First-principles data

formula & space group & case & theory & result \\
\hline
Li2TaNbO6 & Amm2 & - & MACE-MPA-0 (machine-learned potential) & Hill shear modulus 16.62 GPa; isotropic Young's modulus in the Voigt–Reuss–Hill (VRH) scheme 45.87 GPa; Poisson's ratio (Hill) 0.380; aggregate compressional wave velocity V_P 4.446 km/s; S-wave velocity of the polycrystalline material 1.958 km/s; Θ_D (elastic) 268.7 K \\
L10 MnPd & P4/mmm & Va(Mn)⁰, 32 atoms per supercell & PBE & mean outward relaxation of the nearest neighbours around the defect -0.019 Å; maximum host-atom displacement 0.021 Å \\
Ag2S & Cmcm & (100) surface, 7.0 Å film & PET-MAD-S 1.6 (machine-learned potential) & E_surf 0.44 J m⁻² \\
InAlP2 & R3m & (11-20) surface, 6.0 Å film & r²SCAN & E_surf 0.87 J m⁻² \\